Simulation summary

## HgCd$_2$SSe$_2$(100) surface in I$\bar{4}$m2, #119, 6.4 Å thick film
DFT-LDA results
EA: 4.7 eV

## TlLu$_2$F$_7$(100) surface in Cmmm, #65, 6.9 Å thick film
HISS results
EA: 2.1 eV

## Bi$_2$Ni$_2$ZrMg(110) surface in I$\bar{4}$2d, #122, 8.7 Å thick film
r²SCAN+rVV10 results
EA: 3.9 eV

## ZnAl$_2$Se$_4$ (zinc aluminum selenide) in I$\bar{4}$2m, #121, (101) surface plane, 4.9 Å thick film
vdW-DF2 results
EA: 5.2 eV

## AlMg$_2$NaS$_4$(100) surface in I$\bar{4}$2m, #121, 12.0 Å thick film
r2SCAN meta-GGA results
EA: 3.5 eV

## HgVO3 in P-1, sheet, 2 layers
r²SCAN+D3(BJ) results
EA: 5.5 eV

## SnZrS3 in Pnma, (010) surface, 7.4 Å film
HISS results
EA: 4.2 eV

## InBi$_2$S$_4$Cl(010) surface in C2/m, #12, 9.7 Å thick film
r2SCAN meta-GGA results
EA: 4.2 eV

## baddeleyite-type scandium oxide fluoride(010) surface, 5.1 Å thick film
HSE06 hybrid DFT results
EA: 1.2 eV

## Sn$_3$ZrSe$_8$ in P2/m, #10, two-dimensional (2D) nanosheet, 1-layer
DFT-LDA results
EA: 6.3 eV

## TaMoReSe6 in Cm, sheet, 2 layers
r²SCAN+D3(BJ) results
remark: doubtful
EA: 4.3 eV

## Ca$_4$SrO$_5$(010) surface in C2/m, #12, 6.8 Å thick film
HISS results
EA: 1.0 eV

## AlGaS$_2$Se(010) surface in Cm, #8, 9.3 Å thick film
WC results
remark: doubtful: the cells may differ in a second way, such as a distortion that only some of them made, so their differences needn't come from the stated change
EA: 3.6 eV

## Na2MgSnSe4 in I-4, (100) surface, 6.9 Å film
DFT-LDA results
EA: 4.2 eV

## Mo$_2$SeS$_3$ in Pm, #6, two-dimensional (2D) nanosheet, 2-layer stack
HSE06+D3 results
remark: doubtful
EA: 4.5 eV

## LaFI$_2$, Bi incorporated on the La sublattice in a sheet, 1 in every 9 substituted
DFT (PBEsol) results
EA: 3.7 eV

## H$_2$InPO$_5$(100) surface in P$\bar{1}$, #2, 10.4 Å thick film
DFT (PBEsol) results
EA: 4.9 eV

## double perovskite RuNiLa$_2$O$_6$(010) surface, 5.6 Å thick film
HSE06 hybrid DFT results
remark: doubtful: the run may have ended in a false, metastable or unconverged electronic or spin state
EA: 3.2 eV

## AlSCl in P3m1, sheet, 2 layers
r2SCAN meta-GGA results
remark: doubtful
EA: 5.6 eV

## Ga$_2$In$_3$As$_2$Sb$_3$(100) surface in I$\bar{4}$m2, #119, 6.6 Å thick film
HISS results
EA: 4.5 eV

## VBaF$_6$(11$\bar{2}$0) surface in R$\bar{3}$, #148, 7.4 Å thick film
DFT (PBEsol) results
EA: 5.6 eV

## Zr$_2$HfSe$_2$Te$_4$ in Cm, #8, two-dimensional (2D) nanosheet, 1-layer
r2SCAN meta-GGA results
EA: 4.9 eV

## SrZrO$_3$ (strontium zirconium oxide) in C2/c, #15, (001) surface plane, 11.1 Å thick film
HSE12 results
EA: 1.3 eV

## Cd$_3$MgS$_2$Te$_2$(010) surface in Cm, #8, 4.3 Å thick film
HSE06 hybrid DFT results
EA: 3.1 eV